Simulation summary

We ran HSE06 on the Pd_Ga defect in cubic GaAs (charge -1, spin 1, about C3v symmetry, nucleus: As with 3 Ga at 2.41 Å and 1 Pd at 2.46 Å, 2.46 Å from the atom with the most spin) (remark: the ground state is unsure; sensitive to the k-mesh; rough, as it's sensitive to the k-mesh; the isotropic part lacks core polarization; in a test radical the isotropic part was over 25% off the all-electron value) and found that its A_iso(⁷⁵As) is -22.3 MHz and its ⁷⁵As dipolar hyperfine coupling A_dip (A∥ = A_iso + 2A_dip) is -2.58 MHz.